Computed values

Task: estimate the DFT (r2SCAN) result for LiMgIn (Pnma).
Answer: volume 20.6 Å³/atom

Task: estimate the PBEsol with the coupling to phonons result for Li2BaMg2Si2 (R-3m).
Answer: Sommerfeld coefficient γ 2.36 mJ/(mol K²)